Computed values

When orthorhombic ScYB$_4$ in Immm, no. 71 is calculated with DFT (PBEsol) (remark: without LO-TO splitting), the highest Γ-point phonon frequency is 708 cm-1.